Simulation summary

compound  symmetry  measured  method  bulk modulus [GPa]
Be2GeSiP4  I-4  -  MACE-MPA-0+D3(BJ) (machine-learned potential)  99
Zr2Ti3VN8  No. 8  -  PET-OMat-S (machine-learned potential)  227
BaSrSeTe  No. 160  -  PET-OMAD-S (machine-learned potential)  36
Ag6Al  No. 12  -  GGA-PBEsol  119
Sc5RhAg4  No. 123  -  GGA-PBEsol  102
antifluorite Mg2C  -  bulk modulus = 87 GPa (cubic)  GGA-PBEsol  95
Ta3NbW3  Amm2  -  PET-MAD-S 1.6 (machine-learned potential)  167
In6NP3As2  No. 8  -  PET-MAD-S 1.6 (machine-learned potential)  68
Sr2WO5  No. 5  -  MACE-MPA-0 (machine-learned potential)  56
La2YP2  P4/mbm  -  PET-OMAD-S (machine-learned potential)  72
Ca3InO  Pm-3m  -  MACE-MPA-0 (machine-learned potential)  50
Hg2ZnCd3S2Se4  P1  -  PET-OMat-S+D3(BJ) (machine-learned potential)  53
CsRb3Au4O4  No. 44  -  HSE  26
AuInTe4  No. 2  -  MACE-MPA-0 (machine-learned potential)  30
Ru2RhCo2Al5  Pm  -  PET-OMat-S (machine-learned potential)  185
La3BiO3  No. 12  -  GGA-PBEsol  84
WPd7  No. 139  -  GGA-PBEsol  222
Br2ICl  No. 12  -  PET-MAD-S 1.6+D3(BJ) (machine-learned potential)  11
Ga3AlP2Sb2  P3m1  -  GGA-PBEsol  63
Cu4ICl3  P-43m  -  GGA-PBEsol  59
Nb4CoPt3Ge4  No. 6  -  SevenNet-l3i5 (machine-learned potential)  191
B3AlNAsP2  No. 6  -  MACE-MPA-0 (machine-learned potential)  125
WMn2Si  No. 65  -  GGA-PBEsol  290
Cd2Si2SbAs3  No. 5  -  SevenNet-l3i5 (machine-learned potential)  51
Ta2WCo12  I4/m  -  PET-OMat-S (machine-learned potential)  196
Zn2SeTe  No. 8  -  MACE-MPA-0+D3(BJ) (machine-learned potential)  56
Cs2TiBr5I  I4mm  -  PET-MAD-S 1.6 (machine-learned potential)  11
VMo3  No. 71  -  PET-MAD-S 1.6 (machine-learned potential)  186
RuCuAl3  No. 107  -  MACE-MPA-0 (machine-learned potential)  155
Ta2RuCo2Ni3  No. 38  -  r²SCAN  241
RuO2  P42/mnm  bulk modulus = 270 GPa (rutile, isothermal)  GGA-PBEsol  285
MgRh3B  No. 221  -  HSE  200